With r2SCAN, we obtain for Rb$_3$CePu$_2$O$_9$ [Cm, no. 8] a hole mass (along b) of 2.2 m_e and a hole mass (at 26° from [101]) of 18 m_e.